Relaxed structures from a DFT study of MoCl4 adsorbed on Mo(321) precovered with 12.6 NH per nm²

They can include metastable forms and reference structures, such as a clean host or a free molecule. Learned potentials proposed many of the starting structures, and made any amorphous part.

A slab (Cl4H14Mo67N14, net moment 0.9 μB), relaxed in rev-vdW-DF2 with the first 30 atoms held:
99
Lattice="9.9571 0 0 -1.9914 11.1768 0 0 0 25" pbc="T T F"
Mo 0 0 6
Mo 7.966 1.863 6
Mo 5.974 3.726 6
Mo 3.983 5.588 6
Mo 1.991 7.451 6
Mo 0 9.314 6
Mo 2.987 0.532 6.841
Mo 0.996 2.395 6.841
Mo 8.961 4.258 6.841
Mo 6.97 6.121 6.841
Mo 4.978 7.983 6.841
Mo 2.987 9.846 6.841
Mo 5.974 1.065 7.683
Mo 3.983 2.927 7.683
Mo 1.991 4.79 7.683
Mo 0 6.653 7.683
Mo 7.966 8.516 7.683
Mo 5.974 10.379 7.683
Mo 8.961 1.597 8.525
Mo 6.97 3.46 8.525
Mo 4.978 5.322 8.525
Mo 2.987 7.185 8.525
Mo 0.996 9.048 8.525
Mo -0.996 10.911 8.525
Mo 3.983 0.266 9.366
Mo 1.991 2.129 9.366
Mo 0 3.992 9.366
Mo 7.966 5.854 9.366
Mo 5.974 7.717 9.366
Mo 3.983 9.58 9.366
Mo 6.959 0.814 10.183
Mo 4.959 2.672 10.191
Mo 2.973 4.535 10.186
Mo 0.981 6.406 10.183
Mo -1.011 8.268 10.184
Mo 6.957 10.126 10.191
Mo 0.003 1.329 11.043
Mo 7.952 3.187 11.044
Mo 5.965 5.04 11.04
Mo 3.981 6.911 11.037
Mo 1.992 8.771 11.03
Mo -0.011 10.645 11.045
Mo 4.982 0.023 11.916
Mo 3.002 1.887 11.92
Mo 0.992 3.764 11.918
Mo -1 5.633 11.9
Mo 6.977 7.468 11.901
Mo 4.986 9.344 11.903
Mo 8.048 0.498 12.796
Mo 6.071 2.336 12.806
Mo 4.053 4.211 12.811
Mo 2.065 6.07 12.791
Mo 0.093 7.987 12.782
Mo 8.048 9.813 12.79
Mo 1.001 1.177 13.613
Mo 8.963 3.079 13.604
Mo 6.923 4.876 13.617
Mo 4.943 6.737 13.593
Mo 2.971 8.632 13.604
Mo 1.005 10.482 13.595
N 7.255 1.608 14.318
N 5.282 3.499 14.305
N 3.342 5.44 14.276
N 1.301 7.239 14.271
N -0.822 8.971 14.347
N 7.299 10.98 14.283
Mo 7.739 7.412 14.393
Mo 3.722 1.87 14.512
Mo -0.245 5.605 14.506
Mo 1.759 3.735 14.611
Mo 5.64 9.378 14.587
Mo 3.844 11.112 14.59
N 2.291 0.509 15.079
N 0.299 2.409 15.071
N 8.253 4.288 15.095
N 6.291 6.151 15.076
N 4.248 7.941 15.065
N 2.283 9.842 15.079
H 9.396 0.028 15.283
H 7.483 1.901 15.278
H 5.332 3.686 15.316
H 3.306 5.516 15.302
H 1.429 7.363 15.285
H -0.607 9.354 15.278
N 2.98 3.026 15.947
H 0.017 2.179 16.033
N 0.916 4.97 15.961
H 3.992 7.727 16.038
H 2.096 0.345 16.076
H 8.058 4.048 16.075
H 6.078 6.032 16.073
H 2.065 9.627 16.061
Cl 6.951 8.758 16.699
Cl 5.272 1.079 16.79
Mo 5.038 10.475 16.777
H 0.681 4.761 16.938
H 2.979 2.955 16.971
Cl 8.612 0.942 17.381
Cl 3.615 9.014 17.938

A slab (Cl4H14Mo67N14, net moment 0.9 μB), relaxed in rev-vdW-DF2 with the first 30 atoms held:
99
Lattice="9.9571 0 0 -1.9914 11.1768 0 0 0 25" pbc="T T F"
Mo 0 0 6
Mo 7.966 1.863 6
Mo 5.974 3.726 6
Mo 3.983 5.588 6
Mo 1.991 7.451 6
Mo 0 9.314 6
Mo 2.987 0.532 6.841
Mo 0.996 2.395 6.841
Mo 8.961 4.258 6.841
Mo 6.97 6.121 6.841
Mo 4.978 7.983 6.841
Mo 2.987 9.846 6.841
Mo 5.974 1.065 7.683
Mo 3.983 2.927 7.683
Mo 1.991 4.79 7.683
Mo 0 6.653 7.683
Mo 7.966 8.516 7.683
Mo 5.974 10.379 7.683
Mo 8.961 1.597 8.525
Mo 6.97 3.46 8.525
Mo 4.978 5.322 8.525
Mo 2.987 7.185 8.525
Mo 0.996 9.048 8.525
Mo -0.996 10.911 8.525
Mo 3.983 0.266 9.366
Mo 1.991 2.129 9.366
Mo 0 3.992 9.366
Mo 7.966 5.854 9.366
Mo 5.974 7.717 9.366
Mo 3.983 9.58 9.366
Mo 6.956 0.811 10.182
Mo 4.964 2.679 10.187
Mo 2.978 4.537 10.182
Mo 0.977 6.406 10.182
Mo -1.012 8.265 10.19
Mo 6.952 10.132 10.186
Mo 0.005 1.32 11.038
Mo 7.953 3.188 11.042
Mo 5.975 5.045 11.048
Mo 3.977 6.92 11.037
Mo 1.986 8.774 11.037
Mo -0.011 10.643 11.047
Mo 4.985 0.025 11.911
Mo 3.004 1.886 11.912
Mo 0.999 3.757 11.89
Mo 8.954 5.622 11.907
Mo 6.969 7.484 11.913
Mo 4.981 9.344 11.907
Mo 8.048 0.494 12.801
Mo 6.064 2.336 12.803
Mo 4.065 4.222 12.792
Mo 2.082 6.088 12.774
Mo 0.069 7.961 12.794
Mo 8.045 9.816 12.802
Mo 1.011 1.214 13.619
Mo 8.944 3.015 13.588
Mo 6.956 4.922 13.639
Mo 4.963 6.754 13.606
Mo 2.962 8.624 13.617
Mo 0.987 10.485 13.609
N 7.251 1.619 14.315
N 5.264 3.487 14.3
N 3.278 5.367 14.279
N 1.302 7.239 14.273
N -0.735 9.076 14.309
N 7.264 10.944 14.306
Mo -0.238 5.56 14.443
Mo 3.72 1.883 14.486
Mo 1.756 3.74 14.495
Mo 7.758 7.441 14.544
Mo 5.662 9.375 14.58
Mo 3.813 11.122 14.572
N 2.295 0.537 15.089
N 0.307 2.451 15.082
N 8.284 4.237 15.074
N 6.268 6.146 15.11
N 4.245 7.947 15.076
N 2.271 9.841 15.086
H 9.436 0.051 15.281
H 7.45 1.893 15.288
H 5.338 3.7 15.304
H 3.387 5.507 15.292
H 1.307 7.379 15.293
H -0.563 9.31 15.295
N 2.934 3.088 15.927
N -0.943 6.702 15.904
H 0.032 2.219 16.046
H 2.092 0.358 16.081
H 8.104 4.046 16.067
H 6.034 5.978 16.096
H 4.001 7.735 16.052
H 2.061 9.633 16.072
Cl 5.234 1.094 16.76
H 2.643 2.74 16.849
Cl 6.88 8.827 16.765
Mo 5.004 10.504 16.78
H 8.781 6.493 16.882
Cl 8.551 0.995 17.375
Cl 3.576 9.062 17.952

A slab (H14Mo66N14), relaxed in rev-vdW-DF2 with the first 30 atoms held:
94
Lattice="9.9571 0 0 -1.9914 11.1768 0 0 0 25" pbc="T T F"
Mo 0 0 6
Mo 7.966 1.863 6
Mo 5.974 3.726 6
Mo 3.983 5.588 6
Mo 1.991 7.451 6
Mo 0 9.314 6
Mo 2.987 0.532 6.841
Mo 0.996 2.395 6.841
Mo 8.961 4.258 6.841
Mo 6.97 6.121 6.841
Mo 4.978 7.983 6.841
Mo 2.987 9.846 6.841
Mo 5.974 1.065 7.683
Mo 3.983 2.927 7.683
Mo 1.991 4.79 7.683
Mo 0 6.653 7.683
Mo 7.966 8.516 7.683
Mo 5.974 10.379 7.683
Mo 8.961 1.597 8.525
Mo 6.97 3.46 8.525
Mo 4.978 5.322 8.525
Mo 2.987 7.185 8.525
Mo 0.996 9.048 8.525
Mo -0.996 10.911 8.525
Mo 3.983 0.266 9.366
Mo 1.991 2.129 9.366
Mo 0 3.992 9.366
Mo 7.966 5.854 9.366
Mo 5.974 7.717 9.366
Mo 3.983 9.58 9.366
Mo 6.969 0.807 10.192
Mo 4.972 2.664 10.198
Mo 2.977 4.529 10.193
Mo 0.984 6.398 10.188
Mo -1.005 8.266 10.183
Mo 6.967 10.126 10.192
Mo 0.006 1.328 11.048
Mo 7.963 3.19 11.05
Mo 5.966 5.043 11.048
Mo 3.987 6.9 11.046
Mo 2.003 8.761 11.039
Mo 0.01 10.633 11.042
Mo 4.989 0.005 11.916
Mo 2.99 1.87 11.917
Mo 0.993 3.751 11.932
Mo -0.992 5.616 11.904
Mo 6.984 7.471 11.912
Mo 4.996 9.335 11.921
Mo 8.065 0.534 12.781
Mo 6.072 2.367 12.777
Mo 4.049 4.205 12.807
Mo 2.071 6.062 12.808
Mo 0.101 7.959 12.786
Mo 8.067 9.84 12.778
Mo 1.001 1.173 13.633
Mo 8.988 3.061 13.633
Mo 6.933 4.863 13.633
Mo 4.931 6.745 13.629
Mo 2.937 8.6 13.625
Mo 0.947 10.437 13.619
N 5.278 3.493 14.296
N 3.342 5.412 14.299
N 1.292 7.214 14.3
N -0.803 8.984 14.337
N 7.144 10.834 14.338
N 7.125 1.491 14.357
Mo 7.728 7.425 14.354
Mo 5.709 9.302 14.372
Mo 3.711 11.156 14.39
Mo 3.74 1.815 14.467
Mo -0.244 5.59 14.507
Mo 1.766 3.727 14.618
N 2.299 0.496 15.102
N 0.303 2.381 15.123
N 8.254 4.272 15.115
N 6.309 6.165 15.094
N 4.312 8.028 15.107
N 2.311 9.871 15.11
H 9.355 0.017 15.278
H 7.359 1.923 15.261
H 5.243 3.633 15.316
H 3.316 5.472 15.327
H 1.394 7.314 15.32
H -0.613 9.303 15.299
N 3.051 2.962 15.947
N 0.917 4.957 15.989
H 2.082 0.359 16.097
H 0.063 2.186 16.105
H 8.057 4.074 16.104
H 6.088 6.01 16.083
H 4.076 7.853 16.09
H 2.065 9.69 16.09
H 2.795 2.694 16.905
H 0.578 4.626 16.902
